According to scalar-relativistic ωB97M-V, an isolated neutral Ar–Pb atom pair (lowest electronic state found, head-on collision, by centre-of-mass energy) (remark: not checked against measurements; lacks spin-orbit coupling, which matters here) has a closest-approach distance at 1 eV of 2.389 Å, a closest-approach distance at 3 eV of 2.114 Å, a closest-approach distance at 10 eV of 1.789 Å, a closest-approach distance at 30 eV of 1.486 Å and a closest-approach distance at 100 eV of 1.157 Å. According to scalar-relativistic Hartree-Fock, an isolated neutral Li–Be atom pair (lowest electronic state found, head-on collision, by centre-of-mass energy) (remark: not checked against measurements) has a closest-approach distance at 1000 eV of 0.105 Å. At the scalar-relativistic LDA level, an isolated neutral Zn–Hg atom pair (lowest electronic state found, head-on collision, by centre-of-mass energy) (remark: not checked against measurements) shows a closest-approach distance at 1000 eV of 0.670 Å and a closest-approach distance at 3000 eV of 0.4946 Å. According to scalar-relativistic r2SCAN, an isolated neutral Na–Mg atom pair (lowest electronic state found, head-on collision, by centre-of-mass energy) (remark: not checked against measurements) has a closest-approach distance at 1000 eV of 0.3364 Å and a closest-approach distance at 3000 eV of 0.2037 Å. At the scalar-relativistic CCSD(T) level, an isolated neutral Nb–I atom pair (lowest electronic state found, head-on collision, by centre-of-mass energy) (remark: not checked against measurements) shows a closest-approach distance at 1000 eV of 0.708 Å and a closest-approach distance at 3000 eV of 0.506 Å. According to scalar-relativistic Hartree-Fock, an isolated neutral Ag–W atom pair (lowest electronic state found, head-on collision, by centre-of-mass energy) (remark: not checked against measurements; lacks spin-orbit coupling, which matters here) has a closest-approach distance at 1 eV of 2.327 Å, a closest-approach distance at 3 eV of 2.107 Å, a closest-approach distance at 10 eV of 1.797 Å, a closest-approach distance at 30 eV of 1.506 Å and a closest-approach distance at 100 eV of 1.207 Å. According to scalar-relativistic PBE0, an isolated pair of neutral He and Tc atoms (lowest electronic state found, head-on collision, by centre-of-mass energy) (remark: not checked against measurements) has a closest-approach distance at 1 eV of 1.743 Å, a closest-approach distance at 3 eV of 1.381 Å, a closest-approach distance at 10 eV of 1.108 Å, a closest-approach distance at 30 eV of 0.874 Å, a closest-approach distance at 100 eV of 0.630 Å and a closest-approach distance at 300 eV of 0.442 Å. At the scalar-relativistic Hartree-Fock level, an isolated neutral Mn–Zn atom pair (lowest electronic state found, head-on collision, by centre-of-mass energy) (remark: not checked against measurements) shows a closest-approach distance at 1000 eV of 0.528 Å and a closest-approach distance at 3000 eV of 0.3743 Å. According to scalar-relativistic PBE0, an isolated neutral Li–Lu atom pair (lowest electronic state found, head-on collision, by centre-of-mass energy) (remark: not checked against measurements) has a closest-approach distance at 1000 eV of 0.3437 Å and a closest-approach distance at 3000 eV of 0.2168 Å. According to scalar-relativistic Hartree-Fock, an isolated neutral Cr–Au atom pair (lowest electronic state found, head-on collision, by centre-of-mass energy) (remark: not checked against measurements) has a closest-approach distance at 1 eV of 2.105 Å, a closest-approach distance at 3 eV of 1.944 Å, a closest-approach distance at 10 eV of 1.681 Å, a closest-approach distance at 30 eV of 1.412 Å, a closest-approach distance at 100 eV of 1.109 Å and a closest-approach distance at 300 eV of 0.870 Å. According to scalar-relativistic r2SCAN, an isolated pair of neutral Ne and Ru atoms (lowest electronic state found, head-on collision, by centre-of-mass energy) (remark: not checked against measurements) has a closest-approach distance at 1 eV of 2.039 Å, a closest-approach distance at 3 eV of 1.759 Å, a closest-approach distance at 10 eV of 1.448 Å, a closest-approach distance at 30 eV of 1.191 Å, a closest-approach distance at 100 eV of 0.915 Å and a closest-approach distance at 300 eV of 0.683 Å. At the scalar-relativistic LDA level, an isolated neutral Cu–Pt atom pair (lowest electronic state found, head-on collision, by centre-of-mass energy) (remark: not checked against measurements; lacks spin-orbit coupling, which matters here) shows a closest-approach distance at 1 eV of 1.716 Å, a closest-approach distance at 3 eV of 1.655 Å, a closest-approach distance at 10 eV of 1.520 Å, a closest-approach distance at 30 eV of 1.335 Å and a closest-approach distance at 100 eV of 1.096 Å. At the scalar-relativistic r2SCAN level, an isolated neutral H–B atom pair (lowest electronic state found, head-on collision, by centre-of-mass energy) (remark: not checked against measurements) shows a closest-approach distance at 1000 eV of 0.0550 Å. At the scalar-relativistic CCSD(T) level, an isolated neutral Ar–Co atom pair (lowest electronic state found, head-on collision, by centre-of-mass energy) (remark: not checked against measurements) shows a closest-approach distance at 1 eV of 2.176 Å, a closest-approach distance at 30 eV of 1.189 Å, a closest-approach distance at 100 eV of 0.902 Å, a closest-approach distance at 300 eV of 0.692 Å and a closest-approach distance at 1000 eV of 0.4887 Å. According to scalar-relativistic ωB97M-V, an isolated neutral K–Nb atom pair (lowest electronic state found, head-on collision, by centre-of-mass energy) (remark: not checked against measurements) has a closest-approach distance at 1000 eV of 0.561 Å and a closest-approach distance at 3000 eV of 0.384 Å. According to scalar-relativistic PBE0, an isolated neutral O–Pt atom pair (lowest electronic state found, head-on collision, by centre-of-mass energy) (remark: not checked against measurements; lacks spin-orbit coupling, which matters here) has a closest-approach distance at 1 eV of 1.375 Å, a closest-approach distance at 3 eV of 1.333 Å, a closest-approach distance at 10 eV of 1.236 Å, a closest-approach distance at 30 eV of 1.091 Å and a closest-approach distance at 100 eV of 0.884 Å. At the scalar-relativistic r2SCAN level, a neutral O atom interacting with a second neutral O atom in vacuum (lowest electronic state found, head-on collision, by centre-of-mass energy) (remark: not checked against measurements) shows a closest-approach distance at 1 eV of 0.922 Å, a closest-approach distance at 3 eV of 0.894 Å, a closest-approach distance at 10 eV of 0.827 Å, a closest-approach distance at 100 eV of 0.568 Å, a closest-approach distance at 300 eV of 0.4153 Å and a closest-approach distance at 1000 eV of 0.2492 Å. At the scalar-relativistic CCSD(T) level, an isolated neutral B–Ir atom pair (lowest electronic state found, head-on collision, by centre-of-mass energy) (remark: not checked against measurements; lacks spin-orbit coupling, which matters here) shows a closest-approach distance at 1 eV of 1.328 Å, a closest-approach distance at 3 eV of 1.285 Å, a closest-approach distance at 10 eV of 1.182 Å, a closest-approach distance at 30 eV of 1.029 Å, a closest-approach distance at 100 eV of 0.822 Å and a closest-approach distance at 300 eV of 0.619 Å. According to scalar-relativistic MP2, an isolated neutral Br–Au atom pair (lowest electronic state found, head-on collision, by centre-of-mass energy) (remark: not checked against measurements; less sure, as one determinant describes the pair poorly) has a closest-approach distance at 1000 eV of 0.699 Å and a closest-approach distance at 3000 eV of 0.513 Å. At the scalar-relativistic ωB97M-V level, an isolated pair of neutral N and Lu atoms (lowest electronic state found, head-on collision, by centre-of-mass energy) (remark: not checked against measurements) shows a closest-approach distance at 1000 eV of 0.4536 Å and a closest-approach distance at 3000 eV of 0.3053 Å. According to scalar-relativistic LDA, an isolated neutral Al–Xe atom pair (lowest electronic state found, head-on collision, by centre-of-mass energy) (remark: not checked against measurements) has a closest-approach distance at 1000 eV of 0.551 Å and a closest-approach distance at 3000 eV of 0.3691 Å. According to scalar-relativistic Hartree-Fock, a neutral Cu atom interacting with a second neutral Cu atom in vacuum (lowest electronic state found, head-on collision, by centre-of-mass energy) (remark: not checked against measurements) has a closest-approach distance at 1 eV of 1.915 Å, a closest-approach distance at 3 eV of 1.723 Å, a closest-approach distance at 10 eV of 1.474 Å, a closest-approach distance at 30 eV of 1.235 Å, a closest-approach distance at 100 eV of 0.977 Å and a closest-approach distance at 300 eV of 0.759 Å. According to scalar-relativistic r2SCAN, an isolated neutral Sr–Tc atom pair (lowest electronic state found, head-on collision, by centre-of-mass energy) (remark: not checked against measurements) has a closest-approach distance at 1000 eV of 0.656 Å and a closest-approach distance at 3000 eV of 0.4675 Å. According to scalar-relativistic CCSD(T), an isolated pair of neutral Al and Hf atoms (lowest electronic state found, head-on collision, by centre-of-mass energy) (remark: not checked against measurements) has a closest-approach distance at 300 eV of 0.774 Å, a closest-approach distance at 1000 eV of 0.546 Å and a closest-approach distance at 3000 eV of 0.3794 Å.